DFT results

Task: estimate the PBE0-D3(BJ)//ωB97X-D3(BJ) result for electron-impact ion-pair formation from gas-phase WF4 giving WF3⁺ and F⁻ (remark: not checked against measurements; a ground state's spin is unsure).
Answer: thermochemical threshold energy at 0 K 10.50 eV

Task: estimate the scalar-relativistic r2SCAN result for a free pair of neutral palladium and cesium atoms (lowest electronic state found, classical scattering, repulsive part of the potential, Cs projectile on a stationary Pd target, lab-frame energy) (remark: not checked against measurements).
Answer: nuclear stopping cross section (at 225 eV) 589 eV Å², nuclear stopping cross section (at 675 eV) 1180 eV Å², nuclear stopping cross section (at 2249 eV) 2260 eV Å² and nuclear stopping cross section (at 6747 eV) 3660 eV Å²

Q: What does LAK on r2SCAN geometries give for an O atom (bonded to 3 In and 1 Ga; to 3 In without the defect; 3.56 Å from the defect) at interstitial H (charge -1; as a hydroxyl; nearest metals In at 2.4 Å, In at 2.5 Å, In at 2.6 Å, In at 2.7 Å and In at 2.9 Å) in amorphous indium gallium zinc oxide with an atomic ratio of In:Ga:Zn = 10:1:1 (remark: such values missed their lab check; a learned potential made the glass; the structure isn't a minimum in HSE06; it may ionize in a larger cell; metals trap two of the electrons, and in HSE06 such forms are almost never as stable as charge +1; includes a lasting rearrangement of the glass)?
A: The quadrupole coupling C_Q of ¹⁷O is 2.19 MHz.

Task: estimate the r2SCAN+rVV10//rev-vdW-DF2 result for H loss from CH3C(CH)CH* to give CH3C(C)CH* and H* on the N-terminated (10-11) facet of epsilon-TaN (remark: not checked against measurements).
Answer: reaction energy (each species adsorbed separately) -0.05 eV

Task: estimate the vdW-DF2 result for adsorbed GaCl3 on bare Ru(0001) (0.99 intact molecules per nm²) (remark: the same calculation in r2SCAN+rVV10 missed its lab check; counts from the monomer, though the vapour can be largely dimers; at best metastable, as a reacted form is lower in r2SCAN+rVV10).
Answer: adsorption energy (negative if bound) -1.63 eV

Q: What does ωB97M-V//ωB97X-D3(BJ) give for the gas-phase dissociation InMe2(CH2SiMe3)⁺ → InMe(CH2SiMe3)⁺ + CH3 (remark: not checked against measurements)?
A: The dissociation energy at 0 K is 0.64 eV.

Q: What does r2SCAN on r2SCAN+rVV10 geometries give for Hf replacing Ga at the 180° (10-10) DW in wurtzite-phase GaN (zigzag inversion domain boundary (IDB*), charge state q = +1, one defect per 99 Å² of wall, planar wall motion) (remark: not checked against measurements; uncorrected for its images' field, which can attract the wall)?
A: The barrier for the wall to step through the defect (easier direction) is 2.998 eV, the barrier for the wall to step through the defect (harder direction) is 3.038 eV, the highest overall climb for the wall to pass the defect (easier direction) is 3.499 eV and the highest overall climb for the wall to pass the defect (harder direction) is 3.540 eV.

Task: estimate the LC-ωPBE-D3(BJ)/SMD//B3LYP-D4 with no outer waters result for the aqueous conversion of [Cu(C2O4)(H2O)]⁻ (distorted T-shaped, singlet, ligand bound by 2 carboxyl O) to [Cu(C2O4)(H2O)2]⁻ (tetrahedral, singlet, ligand bound by 2 carboxyl O) (balanced by liquid water; ligand, in any protonation state: oxalate) (remark: not checked against measurements).
Answer: standard Gibbs energy change at 25 °C 17.3 kJ/mol

Q: What does rev-vdW-DF2//r2SCAN+rVV10 give for the reaction HF(g) → F(surface) + 1/2 H2(g) on F-adsorbed Si(100) (θ = 16.9 F/nm², clean starting surface: p(2×2), buckled dimers) (surface area of 1.18 nm² per cell) (remark: r2SCAN+rVV10 missed its lab check on metals; a rebuilt layer, which a real surface needn't reach)?
A: The mean reaction energy (from zero up to this coverage) is -1.53 eV.

Q: What does HSE06-D3(BJ)//r2SCAN+rVV10 give for the reaction O-H* + Hf(OtBu)4 → O-Hf(OtBu)3* + tBuOH (Hf(OtBu)4 = tetrakis(tert-butoxo)hafnium) on Cu2O(100) with 5.6 bridging OH per nm² (a model of copper's native oxide) (1.43 nm² cell) (remark: r2SCAN+rVV10 missed its lab check on barriers; crowded by its periodic images; includes a rearrangement of the surface)?
A: The activation barrier (from the adsorbed state) is 0.35 eV.

Task: estimate the r²SCAN result for amorphous indium gallium zinc oxide (In:Ga:Zn = 1:3:2 in atomic ratio) with interstitial chlorine (site where the -1 charge state is a chloride anion, Cl coordinated to one Zn at 2.35 Å and two In at 2.54 and 2.67 Å, EF at the conduction band edge, with respect to 1/2 Cl2) (remark: a learned potential made the glass; not checked against measurements; one site in one model).
Answer: formation energy (charge -1) -0.62 eV

Q: What does PBEsol ΔSCF on r2SCAN+rVV10 geometries give for a surface W atom (bonded to 10 W, and to 3 C of the adsorbate; 0.1 Å above the adsorbate-free surface's top heavy atom) beside reacted hexafluorobutadiene (split into 3 × F (on W) and C4F3 (on W)) on clean W(110) surface (areal coverage of 0.88 per square nanometer) (remark: its lab check passed, but had no case like this; other products may be lower)?
A: The core-level W 4f7/2 binding energy (from the Fermi level, calibrated to one measured line) is 31.40 eV and the core-level W 4f7/2 binding-energy shift (relative to the substrate's own line) is 0.01 eV.

Q: What does PBEsol on r2SCAN geometries give for Cu on Ta's site in amorphous Ta50N32O18 (mean over sites) (remark: not checked against measurements; a learned potential made the glass)?
A: The substitution energy (against bulk Cu and bulk Ta) is 1.14 eV.

Task: estimate the HSE06 (partly with r2SCAN force constants) + T-matrix and Boltzmann transport result for a Pt-for-Mg substitution in B1 magnesium monoxide (q = +2, n_def = 1 × 10²⁰ cm⁻³, no scattering by free carriers) (remark: the same calculation in r2SCAN missed its lab check on dopants that give free carriers; the defect's scattering is probably a little low).
Answer: mean phonon-defect scattering rate (2 THz) 5.8 ns⁻¹, mean phonon-defect scattering rate (3 THz) 51 ns⁻¹, mean phonon-defect scattering rate (4 THz) 300 ns⁻¹, mean phonon-defect scattering rate (6 THz) 160 ns⁻¹, mean phonon-defect scattering rate (8 THz) 86 ns⁻¹ and mean phonon-defect scattering rate (12 THz) 170 ns⁻¹

Task: estimate the optB88-vdW//rev-vdW-DF2 result for the reaction Co(tmeda)Cl2* + AlH3* → Co(tmeda)Cl* + AlH3Cl* on Al/Co-terminated CoAl(110) (tmeda: tetramethylethylenediamine) (remark: this method puts whole depositions too far uphill).
Answer: reaction energy (each species adsorbed separately) -0.84 eV

Task: estimate the r²SCAN result for Al at the Σ27 (115) symmetric tilt grain boundary (tilt axis [1-10]) in fcc Cu (1.00 nm² per solute atom) (remark: this method missed its lab check).
Answer: segregation energy from a substitutional site in bulk Cu (negative if bound) (most stable site) -0.12 eV

Task: estimate the r2SCAN+rVV10 result for a 3-atom Ir cluster on α-cristobalite SiO2(101) with 4.9 single silanols per nm² (lowest flat-lying form) (remark: may include a change of the surface itself).
Answer: shortest Ir-Ir distance within the cluster 2.34 Å, shortest distance to a surface O atom 2.18 Å, net Bader charge on the cluster 0.00 e, net Hirshfeld spin moment on the cluster 2.9 μB and adhesion energy against the free cluster frozen in this shape (positive if bound) 2.07 eV

Task: estimate the scalar-relativistic r2SCAN result for a free pair of neutral nitrogen and chlorine atoms (most stable electronic state found, E = 0 for the dissociated atoms) (remark: not checked against measurements).
Answer: interaction energy (0.1 Å apart) 8947.0 eV, interaction energy (0.125 Å apart) 6291.9 eV, interaction energy (0.15 Å apart) 4660.1 eV, interaction energy (0.2 Å apart) 2802.8 eV, interaction energy (0.25 Å apart) 1792.4 eV and interaction energy (0.3 Å apart) 1190.9 eV

Task: estimate the r²SCAN result for [0001](11-20) slip in titanium diboride (P6/mmm) (d = 1.51 Å between the atomic planes on either side of the cut) (remark: not checked against measurements).
Answer: unstable stacking fault energy (relaxed only along the normal) 4606 mJ/m², fraction of the slip at the energy's maximum (relaxed only along the normal) 0.5 and greatest restoring stress (relaxed only along the normal) 54.13 GPa

Q: What does PBEsol (partly with r2SCAN force constants) + T-matrix and Boltzmann transport give for a W-for-C substitution in 3C-carborundum (F-43m) (q = +4, W relaxed off-site to a vacancy–interstitial-like geometry, no electron–phonon scattering, defect density 1e20 cm⁻³) (remark: the same calculation in r2SCAN missed its lab check on dopants that give free carriers; may not be converged in the phonon mesh)?
A: The lattice thermal conductivity at 300 K (with only the defect's mass change) is 156 W/(m K).

Q: What does LDA give for Sc-substituted polar orthorhombic ZrO2 with Sc on 12.5% of cation sites and 3.12% of the O sites vacant to compensate it (relaxed lattice parameters and positions (zero stress), one Zr28Sc4O62 SQS, no configurational averaging) (remark: the polar phase is strongly distorted)?
A: The mean static permittivity (at fixed strain) is 38.8, the static permittivity along the long axis a (at fixed strain) is 22.5, the static permittivity along b (at fixed strain) is 30.5 and the static permittivity along the polar axis c (at fixed strain) is 63.5.

Task: estimate the LAK on r2SCAN geometries result for Sc-substituted InGaZnO4 (R3m, 25% of the Zn sublattice, 3.1×10²¹ cm⁻³) (gallium and zinc occupying different crystal layers, neutral dopant superlattice, r2SCAN cell parameters of the undoped host, SOC excluded) (remark: the same calculation in HSE06 missed its lab check).
Answer: rise of the absorption edge (undoped host with as many electrons in rigid bands) 1.960 eV, optical effective mass (undoped host with as many electrons in rigid bands) 0.646 m_e and unscreened plasma energy (undoped host with as many electrons in rigid bands) 2.56 eV

Q: What does optB88-vdW//r2SCAN+rVV10 give for the reaction O-H* + HfCp2Cl2 → O-Hf(C5H5)2Cl* + HCl (HfCp2Cl2 = dichlorobis(cyclopentadienyl)hafnium) at a full inhibitor layer of aniline (bound by aniline + OH* → C6H6N* + H2O; 4.2 per nm²) on amorphous HfO2 with 6.7 OH per nm² (1.19 nm² cell) (remark: not checked against measurements; from a constrained structure, not a true saddle; one patch of a glass that a learned potential made)?
A: The transition-state energy (relative to the separated reactants) is 3.75 eV, the activation barrier (from the adsorbed state) is 4.65 eV and the shift of the transition-state energy by the inhibitor (inhibited less uninhibited surface, each at its best site) is 4.43 eV.

Task: estimate the PBEsol + defect scattering theory result for a Mg-for-Al substitution in scandium trialuminide (Pm-3m) (remark: not checked against measurements).
Answer: residual resistivity in the dilute limit 1.80 μΩ cm per at.%

Task: estimate the GGA-PBEsol result for O at an interstitial site in the Σ3(111)[1-10] symmetric tilt grain boundary of bcc Mo (GB doped with 1 O per 0.17 nm², tension along z (GB normal) at 0 K, εxx = εyy = 0, 30-site bicrystal, min. width 4.5 Å, inter-GB distance 14 Å, εzz referred to the undoped bicrystal length, σzz > 0 for tension).
Answer: normal stress (at 0% strain) -6.1 GPa, normal stress (at 3% strain) 5.9 GPa, normal stress (at 6% strain) 15.0 GPa, normal stress (at 9% strain) 21.6 GPa and normal stress (at 12% strain) 24.4 GPa

Q: What does B3LYP-D4/C-PCM with no outer waters give for the uncharged aqueous species [Si(H3SiO4)2(OH)2] (tetrahedral, singlet, ligand bound by 2 O, protonated at O ×6; ligand, in any protonation state: silicate)?
A: The bond length from Si to the ligand's O is 1.627 Å and the bond length from Si to hydroxide is 1.629 Å.

Task: estimate the RPBE//r2SCAN+rVV10 result for the reaction Ge (adatom) + Si (top layer) → Ge (top layer) + Si (adatom) (an adatom's exchange into the top layer) on clean Si(001)-2×1, strained by +3.0% in its plane (2.51 nm² cell) (remark: not checked against measurements; a bare dimer is flat rather than buckled in some state; on this stretched face a flat dimer may be lower).
Answer: reaction energy (to the product, at the best site found) 0.24 eV

Q: What does HISS + transition-state theory with a kT/h prefactor give for near-interface regular oxygen atom, a-HfO2 on a-InGaZn4O7 (2.9 Å into the amorphous InGaZn4O7 from interface 2, total charge +1, reaction: O-H → H on another O, sought towards the channel's middle) (remark: one path at one site in one model; the reactants have a lower arrangement; not checked against measurements)?
A: The log10 of the zero-point-corrected forward rate per second (at 125 °C) is 9.1 and the log10 of the zero-point-corrected forward rate per second (at 400 °C) is 10.9.

Task: estimate the harmonic transition-state theory on RPBE//rev-vdW-DF2 result for the reaction SiH3Cl* → SiH2Cl* + H* on Si-terminated MnP-type RhSi(011) (axes b < a < c).
Answer: log10 of the forward rate constant in s⁻¹ (200 °C) 10.8, log10 of the forward rate constant in s⁻¹ (300 °C) 11.1, log10 of the forward rate constant in s⁻¹ (400 °C) 11.4, log10 of the backward rate constant in s⁻¹ (300 °C, per site at unit coverages) 3.5 and log10 of the reaction probability per collision from the gas (300 °C) -5.8

Q: What does transition-state theory on ωB97M-V//r2SCAN+rVV10 give for the reaction N-H* + BCl3 → N-BCl2* + HCl (first ligand exchange) on beta-Si3N4 (0001) surface, 6.0 NH2/nm² + 6.0 NH/nm² (A = 1.50 nm² per surface cell) (remark: r2SCAN+rVV10 missed its lab check on barriers; the saddle may be that of another motion)?
A: The log10 of the rate constant of crossing the barrier in s⁻¹ (from the adsorbed state, 100 °C) is -0.3, the log10 of the rate constant of crossing the barrier in s⁻¹ (from the adsorbed state, 200 °C) is 2.5, the log10 of the rate constant of crossing the barrier in s⁻¹ (from the adsorbed state, 300 °C) is 4.4 and the log10 of the rate constant of crossing the barrier in s⁻¹ (from the adsorbed state, 400 °C) is 5.6.

Q: What does transition-state theory on rev-vdW-DF2//r2SCAN+rVV10 (no better than guessing on published processes) give for the initial uptake of tricarbonyl(1,3-cyclohexadiene)ruthenium with no inhibitor on bare Ru(0001) versus amorphous TiO2 with 4.1 OH per nm² (precursor at 10 Pa) (remark: this method missed its lab check on sticking probabilities; first steps on ideal surfaces, not a film's selectivity; one patch of a glass that a learned potential made; the limits are for a further step that takes 1 s or no time; this approach missed its lab check on selectivity; uptake on Ru(0001) may be too high)?
A: The lower limit of log10 of the uptake rate on Ru(0001) over that on TiO2 (150 °C) is 7.6, the lower limit of log10 of the uptake rate on Ru(0001) over that on TiO2 (250 °C) is 7.3, the lower limit of log10 of the uptake rate on Ru(0001) over that on TiO2 (350 °C) is 7.1, the upper limit of log10 of the uptake rate on Ru(0001) over that on TiO2 (150 °C) is 11.5, the upper limit of log10 of the uptake rate on Ru(0001) over that on TiO2 (250 °C) is 13.0 and the upper limit of log10 of the uptake rate on Ru(0001) over that on TiO2 (350 °C) is 13.0.

Task: estimate the ωB97X-D3(BJ) result for gaseous CrCl3⁺ (triplet, cation of: chromium trichloride).
Answer: zero-point energy 0.112 eV